First-principles data

Formula & Symmetry & System & Theory & Remark & Result \\
\hline
AlN(10-10) passivated with one NH$_{2}$ group on every outermost Al and one H atom on every outermost N & - & band of the rock of NH2 bonded to Al (mixed with the wag of NH2 bonded to Al and Hf; the higher in wavenumber of 2 such; 2 modes per cell) at the reacting site before the step N-H* + N-Hf(NH2)3* → (N)2Hf(NH2)2* + NH3 (earlier: HfCl4 binds at N-H and loses Cl as HCl, then NH3 replaces the grafted group's Cl with NH2, releasing HCl (three times)), A$_{cell}$ = 0.9 nm² & rev-vdW-DF2 & - & harmonic vibrational frequency (intensity-weighted average) 788 cm⁻¹ \\
SiO$_{2}$ (amorphous, OH surface density 4.1/nm²) & - & etch step (*O)2SiCl2 + HCl(g) + H2O(g) → (*O)SiCl3 + *OH + H2O(g) (HCl breaking the Si-O back bond, with H2O as the proton's relay; once the site has reacted with 1 HCl), Si site with initial bond lengths Si-O 1.60, 1.61 Å and Si-Cl 2.02, 2.04 Å, breaking the 1.61 Å bond, 1.45 nm² cell & HSE06-D3(BJ)//r²SCAN+rVV10 & not checked against measurements; a proton is already shared or passed in the adsorbed state; one patch of a glass that a learned potential made; one site of one small amorphous model; the surface is metastable, as it has a lower form & E$_{coads}$ (both molecules before reaction, negative when bound) -1.20 eV \\
Rh(111) slab, initially bare, with Cl surface coverage of 8.0 atoms per square nanometre & - & A = 0.75 nm² per surface cell & r²SCAN+rVV10 & r2SCAN+rVV10's magnetism here may be an artefact; this method missed its lab check on level shifts & Φ 5.93 eV; work function shift with respect to the unmodified surface 0.69 eV \\
bare (-111) surface of monoclinic ZrO$_{2}$ & - & reaction AlMe2(OiPr) → AlMe(OiPr)* + Me* (dissociative adsorption), lateral cell size 1.33 nm² & r²SCAN+rVV10 & this method missed its lab check on barriers & energy barrier relative to the adsorbed reactants 0.65 eV; ΔE‡ relative to separated reactants -2.67 eV; reverse activation energy 0.32 eV \\
Al3 Ni2 & P-3m1, #164 & vacancy-mediated Sn diffusion, Al-site species + V_Al pair, chemical-potential range cut off by elemental precipitation or spontaneous vacancies, stability against other compounds not imposed & RPBE on r²SCAN geometries & the same calculation in r2SCAN missed its lab check; an upper bound; diffusion in real samples may be far faster & activation energy of diffusion with equilibrium vacancies, Ni-rich 2.38 eV; activation energy of diffusion with equilibrium vacancies, Al-rich 3.38 eV \\
amorphous In-Ga-Zn-O (In:Ga:Zn = 1:4:1) & - & Ga atom (with a share of the trapped electrons; neighbours O at 1.89, 1.94 and 2.01 Å; nearest metal Ga at 2.56 Å; 1.5 Å from the defect) at an O vacancy holding one H (charge -1; as H on metal; the missing O was bonded to 3 Ga and 1 Zn; nearest metals Ga at 1.5 Å, Ga at 1.8 Å, Zn at 2.2 Å, Ga at 2.4 Å and Zn at 3.4 Å) & LAK on r²SCAN geometries & such values missed their lab check; a learned potential made the glass; it may ionize in a larger cell; metals trap two of the electrons, and in HSE06 such forms are almost never as stable as charge +1 & ⁷¹Ga quadrupole coupling C_Q (eQV_zz/h) 28.0 MHz; EFG asymmetry parameter η 0.63 \\
HfSi2 & Cmcm & C49 structure, axes c < a < b, in shear on (010) along [001], other stresses relaxed & r2SCAN & - & length of the most stretched Hf–Si bond at 17.5% shear strain 3.185 angstrom; length of the most stretched Hf–Si bond at 19.2% shear strain 3.288 angstrom; length of the most stretched Hf–Si bond at 21% shear strain 3.409 angstrom \\
isolated Ag adatom at the B-type step (triangular microfacet) on Pt(111) & - & - & RPBE & the same calculation in r2SCAN+rVV10 missed its lab check on metal adatoms; the program warned about an electronic state & adsorption energy at the step foot, relative to the free atom (negative = bound) -2.332 eV \\
chd adsorbed on Si/Ti-terminated Ti5Si3(0001) & - & chd: 1,3-cyclohexadiene & r²SCAN+rVV10//rev-vdW-DF2 & the same calculation in rev-vdW-DF2 missed its lab check; run without spin, with rev-vdW-DF2's change with spin added; the program warned about an electronic state & E$_{ads}$ (negative if bound) -2.68 eV; formation energy relative to CH$_{4}$(g) and H$_{2}$(g) 4.72 eV \\
m-HfO$_{2}$(-111) surface with mixed hydroxylation, 2.3 bridging and 2.3 terminal OH per nm² & - & reaction O-H* + Mn(iPr-amd)2 → O-Mn(iPr-amd)* + HiPr-amd (first ligand exchange; iPr-amd = N,N'-diisopropylacetamidinato), lateral cell area of 1.31 nm² & rev-vdW-DF2//r²SCAN+rVV10 & r2SCAN+rVV10 missed its lab check on barriers; a barrierless path may exist; crowded by its periodic images & activation barrier relative to the adsorbed state 0.22 eV; apparent activation energy (TS relative to the separated reactants) -1.22 eV; backward barrier from the adsorbed products 0.42 eV \\
unterminated a-Al$_{2}$O$_{3}$ slab & - & etch step Cl2(g) → Cl (on 1 Al) + Cl (on 1 O), with the surface's Al-O formed (Cl2 breaking its Cl-Cl bond), 1.11 nm² slab model & r²SCAN+rVV10 & one patch of a glass that a learned potential made; charges from the smooth valence density & partial charge (Bader) on the reacting oxygen at the transition state -1.18 e; partial charge (Bader) on the reacting aluminum at the transition state 2.48 e \\
SiBr$_{4}$ + CH$_{3}$CH(CH$_{3}$)OH → SiBr$_{3}$OCH(CH$_{3}$)$_{2}$ + HBr (gas-phase protonolysis) & - & - & transition-state theory with Eckart tunneling on PBE0-D3(BJ)//ωB97X-D3(BJ) & the same calculation in ωB97M-V missed its lab check on rates; part of the path wasn't followed, so the barrier may be higher & log₁₀[k$_{∞}$(100 °C)/(cm³ molec⁻¹ s⁻¹)] -21.7; log₁₀[k$_{∞}$(200 °C)/(cm³ molec⁻¹ s⁻¹)] -20.4; log₁₀[k$_{∞}$(300 °C)/(cm³ molec⁻¹ s⁻¹)] -19.5; log₁₀[k$_{∞}$(400 °C)/(cm³ molec⁻¹ s⁻¹)] -18.9 \\
amorphous InGaZnO4 of low density (5.53 g/cm³) & - & O atom (neighbours Ga at 1.87 Å (which has 4 O), Zn at 1.96 Å (4 O), Zn at 2.02 Å (4 O), Zn at 2.07 Å (4 O)), defect-free, quenched sample 7, 1 eV broadening, energy scale calibrated to ZnO's measured peak & LAK with a full core hole on r²SCAN geometries & such values missed their lab check; a learned potential made the glass & onset energy of the oxygen K-edge NEXAFS spectrum at the 0.25 Mb level 532.51 eV; centroid energy of the O K-edge absorption spectrum between 528 and 548 eV 538.65 eV; X-ray absorption peak energy E$_{p}$ (O K edge, 1st of 2 peaks) 534.6 eV; energy of the 2nd of 2 maxima in the oxygen K-edge X-ray absorption spectrum 544.7 eV \\
anatase TiO$_{2}$ & - & Sn dopant on a Ti site ($\mathrm{Sn_{Ti}}$), total magnetic moment 1 μB for q = +1 and 0 μB for q = 0 & HSE06 & the host itself traps this carrier about as well & E(+/0) - E$_{VBM}$ 0.62 eV; donor ionization energy (+/0) 3.06 eV \\
BiSbTe3 & P2/m & As on Bi's site, an ordered alloy, in the growth that favours it most, with chemical potentials relative to the elements of -0.01 eV for As and -0.67 eV for Bi & r²SCAN+rVV10 with HSE06 band edges & an unsure finite-size correction; not checked against measurements & formation energy (charge 0, Fermi level at VBM) 0.14 eV; midgap formation energy 0.14 eV \\
isolated system of one neutral tantalum atom and one neutral mercury atom & - & lowest electronic state found, head-on collision, vs. center-of-mass energy & scalar-relativistic LDA & not checked against measurements; lacks spin-orbit coupling, which matters here & minimum approach distance at an energy of 1 eV 2.177 angstrom; minimum approach distance at an energy of 3 eV 2.027 angstrom; minimum approach distance at an energy of 10 eV 1.789 angstrom; minimum approach distance at an energy of 30 eV 1.536 angstrom; minimum approach distance at an energy of 100 eV 1.254 angstrom \\
aqueous cleavage of the Si-H bond of Si(OH)-H on an edge of a ten-atom cage cut from silicon and capped with H, as on a (100) face (a cluster model of silicon) by OH⁻ with N(CH3)4⁺ & - & 3 more waters included explicitly, 1 mol dm⁻³ etchant with its components already associated, proceeds associatively & ωB97M-V/SMD//B3LYP-D4 & this method missed its lab check & ΔG‡(25 °C, largest rise from reactants or any earlier minimum) 48.3 kJ/mol; log10 of the Eyring rate constant per bond (s⁻¹) at 25 °C and 1 M preassociated etchant 4.3 \\
the reaction OC(O)CC(O)O* → CC(O)O* + CO2* on Ir(100) & - & - & rev-vdW-DF2 & not checked against measurements & reaction energy at infinite separation of the adsorbed species 0.29 eV \\
hydroxylated hexagonal La2O3(0001), with 10.0 OH per nm² & - & Ti atom (in C4H13N2OTi; bonded to O and 2 N, and to 2 O of the surface) of the adsorbed product of the step O-Ti(NMe2)3* + H2O → O-Ti(NMe2)2(OH)* + HNMe2 (earlier: Ti(NMe2)4 binds at O-H and loses NMe2 as HNMe2), coverage 0.83 per nm² & HSE06 ΔSCF on r²SCAN+rVV10 geometries & not checked against measurements; one of several forms of this termination; the surface is metastable, as it has a lower form; the product may have lower forms; a little less sure, as it converged slowly; less sure for a transition metal in a compound & core-level Ti 2p3/2 binding-energy shift (relative to Ti bonded to 4 N in gaseous Ti(NMe2)4) -0.61 eV \\
a-In-Zn-O (cation ratio In:Zn = 1:2) & - & O atom (bonded to 2 In and 2 Zn; 3.94 Å from the defect) (the lower in shift of 2 such) at an O vacancy holding two H (charge +2; as one H on metal and a hydroxyl; the missing O was bonded to 2 In and 2 Zn; nearest metals In at 2.1 Å, Zn at 2.1 Å, Zn at 2.4 Å, In at 2.8 Å and Zn at 3.0 Å) & r2SCAN & not checked against measurements; a learned potential made the glass; without the cell's charged background, about 0.2 eV higher per unit of positive charge; with the core hole its sign may differ & O 1s binding energy shift without final-state effects, relative to the O average in the defect-free film -0.26 eV; ΔE$_{B}$(O 1s, initial state) with respect to the same site in the defect-free cell 0.12 eV \\
Si$_{0.5}$Ge$_{0.5}$(100)-(2×1) slab with every dimer atom bonded to a single F & - & etch step (*Ge)GeF3 → *GeF + GeF2(g) (GeF2 leaving; once the site has reacted with 2 F2), A = 1.22 nm² per surface cell & ωB97M-V//r²SCAN+rVV10 & r2SCAN+rVV10 missed its lab check on barriers; one random arrangement of the alloy; other bonds change too & energy barrier 1.30 eV; reverse activation barrier relative to an intermediate 1.12 eV; maximum energy climb along the path through desorption, from any state to a later one 1.35 eV \\
ordered Hf$_{0.5}$Zr$_{0.5}$O$_{2}$ & Pc, #7 & La dopant on a Zr site paired with a La dopant on a Hf site ($\mathrm{La_{Zr}}$–$\mathrm{La_{Hf}}$), ferroelectric orthorhombic phase with alternating (001) planes of Hf and Zr, q = 0 & r2SCAN & - & Bader atomic charge at a single O site (distance to defect centre: 1.6 Å) -1.33 e; Bader atomic charge at a single O site (distance to defect centre: 1.7 Å) -1.31 e; Bader atomic charge at a single O site (distance to defect centre: 2.5 Å) -1.30 e; Bader atomic charge at a single O site (distance to defect centre: 2.9 Å) -1.32 e; average Bader charge of 2 O atoms 3.0 Å from the defect center -1.33 e; Bader atomic charge at a single Hf site (distance to defect centre: 3.1 Å) 2.65 e \\
CuAu-I ordered In$_{0.5}$Ga$_{0.5}$As & P-4m2, #115 & C dopant on an As site paired with a C dopant on an As site ($\mathrm{C_{As}}$–$\mathrm{C_{As}}$), In and Ga in alternate (001) planes (the real alloy is mostly random), charge +2, C1 symmetry, local vibrational mode: the 2nd highest of 4 found about its light atoms & PBEsol at r²SCAN's lattice & - & ω$_{harm}$ (64-site cell, 1 k-point) 421 cm⁻¹ \\
hexagonal GaN & - & Pd dopant on a Ga site ($\mathrm{Pd_{Ga}}$), charge 0, spin 3/2, about C3v symmetry, nucleus: Ga with 4 N at 1.95 to 1.96 Å, 5.18 Å from the atom with the most spin & HSE06 & - & C$_{Q}$(⁶⁹Ga) 3.45 MHz; EFG asymmetry parameter η 0.00; N↑ − N↓ in the atom's Voronoi cell 0.000 electrons; PAW-sphere p spin population of the atom -0.001 electrons \\